| formula | space group | case | method | remark | result |
|---|---|---|---|---|---|
| NiSi2 | Fm-3m | randomly placed interstitial C atoms, 2.9 per 100 lattice sites | PBEsol | many defects may have changed form on relaxing | typical distance from C to the nearest C 4.60 Å; typical distance from C to the nearest Ni 1.91 Å; typical distance from C to the nearest Si 1.80 Å; typical distance from Ni to the nearest Ni 3.69 Å; typical distance from Ni to the nearest Si 2.30 Å; typical distance from Si to the nearest Si 2.60 Å |
| NiAl | No. 221 | randomly placed interstitial C atoms, 2.8 defects/100 lattice sites, MLIP-chosen starting site | PBEsol | the interstitials may not be on their most stable site; many interstitials left their starting site | typical distance from C to the nearest C 4.70 Å; typical distance from C to the nearest Al 2.03 Å; typical distance from C to the nearest Ni 1.81 Å; typical distance from Al to the nearest Al 2.82 Å; typical distance from Al to the nearest Ni 2.45 Å; typical distance from Ni to the nearest Ni 2.81 Å |
| Al₃Sc | No. 221 | randomly placed interstitial C atoms, 12.0 for every 100 atomic sites of the perfect crystal | PBEsol | - | typical distance from C to the nearest C 3.02 Å; typical distance from C to the nearest Sc 2.18 Å; typical distance from C to the nearest Al 2.02 Å; typical distance from Sc to the nearest Sc 4.00 Å; typical distance from Sc to the nearest Al 2.85 Å; typical distance from Al to the nearest Al 2.86 Å |
| TiSi2 | Fddd | randomly placed interstitial C atoms, 6.2 per 100 lattice sites | PBEsol | a cell changed shape, which a film might not allow | typical distance from C to the nearest C 3.49 Å; typical distance from C to the nearest Ti 2.42 Å; typical distance from C to the nearest Si 1.90 Å; typical distance from Ti to the nearest Ti 3.14 Å; typical distance from Ti to the nearest Si 2.55 Å; typical distance from Si to the nearest Si 2.48 Å |
| WSi2 | I4/mmm | randomly placed C atoms on Si sites, 3.2 per 100 lattice sites, or 5% of the Si sites | PBEsol | many defects may have changed form on relaxing | typical distance from C to the nearest C 5.10 Å; typical distance from C to the nearest W 2.26 Å; typical distance from C to the nearest Si 2.07 Å; typical distance from W to the nearest W 3.16 Å; typical distance from W to the nearest Si 2.59 Å; typical distance from Si to the nearest Si 2.59 Å |
| CuAl₂ | No. 140 | randomly placed interstitial C atoms, 6.2 for every 100 atomic sites of the perfect crystal | PBEsol | - | typical distance from C to the nearest C 4.29 Å; typical distance from C to the nearest Cu 2.70 Å; typical distance from C to the nearest Al 1.96 Å; typical distance from Cu to the nearest Cu 2.42 Å; typical distance from Cu to the nearest Al 2.49 Å; typical distance from Al to the nearest Al 2.71 Å |
| NiSi | No. 62 | randomly placed interstitial C atoms, 3.1 defects/100 lattice sites, MLIP-chosen starting site | PBEsol | the interstitials may not be on their most stable site; many defects may have changed form on relaxing | typical distance from C to the nearest C 3.04 Å; typical distance from C to the nearest Ni 1.96 Å; typical distance from C to the nearest Si 1.90 Å; typical distance from Ni to the nearest Ni 2.60 Å; typical distance from Ni to the nearest Si 2.27 Å; typical distance from Si to the nearest Si 2.63 Å |
| TaC | No. 225 | randomly placed C vacancies, defect-to-lattice-site ratio 2.9:100, corresponding to 6% of the carbon positions | PBEsol | - | typical distance from C to the nearest C 3.12 Å; typical distance from C to the nearest Ta 2.20 Å; typical distance from Ta to the nearest Ta 3.09 Å |